- MoNbSe4 [P-6m2, No. 187], -1.6% biaxial strain in the (0001) plane: PBE+D3(BJ) DOS within ~0.2 eV of E_F 0.466 states/eV per atom, E_strained − E_unstrained 7.226 meV/atom, avg. in-plane stress (+ = tension) -3.450 GPa
- Si5C [I-4m2, No. 119], +2% uniaxial strain along [001]: GFN1-xTB (tight binding) DOS within ~0.2 eV of E_F 0.076 states/eV per atom, E_strained − E_unstrained 2.544 meV/atom, σ_uniaxial (tensile > 0) 2.290 GPa
- α-NiS [P6_3/mmc, No. 194]: r2SCAN DOS within ~0.2 eV of E_F 0.642 states/eV per atom, Fermi-surface average of v_F 3.511 10⁵ m/s
- Ti4CN3 [Cmmm, No. 65], -2% biaxial strain in the (001) plane: PBEsol DOS within ~0.2 eV of E_F 0.349 states/eV per atom, E_strained − E_unstrained 15.41 meV/atom, avg. in-plane stress (+ = tension) -13.24 GPa
- Pt3Zn3AlSn [Amm2]: PBEsol DOS within ~0.2 eV of E_F 0.304 states/eV per atom
- TaNbAsP [Imm2], at 2.5 GPa: PBE DOS within ~0.2 eV of E_F 0.168 states/eV per atom
- WMoN2 [Imm2, No. 44], +0.5% uniaxial strain along [010]: PBEsol DOS within ~0.2 eV of E_F 0.426 states/eV per atom, E_strained − E_unstrained 0.534 meV/atom, σ_uniaxial (tensile > 0) 3.384 GPa
- LiIn2 [P-3m1, No. 164]: PBE (remark: doubtful: the k-mesh, or the interpolation on it, may be too coarse) DOS within ~0.2 eV of E_F 0.307 states/eV per atom, Fermi-surface average of v_F 9.325 10⁵ m/s
- GaNi2Al [Fm-3m, No. 225]: PBEsol DOS within ~0.2 eV of E_F 0.420 states/eV per atom, Fermi-surface average of v_F 7.224 10⁵ m/s, VRH shear modulus G 61.42 GPa, isotropic Young's modulus in the Voigt–Reuss–Hill (VRH) scheme 165.1 GPa, elastic modulus C11 206.8 GPa, elastic modulus C12 160.9 GPa
- BaSr4 [R-3m, No. 166]: rev-vdW-DF2 DOS within ~0.2 eV of E_F 1.211 states/eV per atom
- Pd6GeSi2 [P-62m, No. 189], +3% biaxial strain in the (0001) plane, other dimensions held: r2SCAN DOS within ~0.2 eV of E_F 0.211 states/eV per atom, avg. in-plane stress (+ = tension) 10.03 GPa
- W4Ag [I4/mmm]: PBE DOS within ~0.2 eV of E_F 0.917 states/eV per atom, ħω_p (directional average) 3.852 eV, intraband plasma frequency ω_p (E ∥ ab) 3.665 eV, Drude ħω_p (c-axis component) 4.202 eV, direction-averaged ρλ 11.59 10⁻¹⁶ Ω m², in-plane ρλ product 12.28 10⁻¹⁶ Ω m²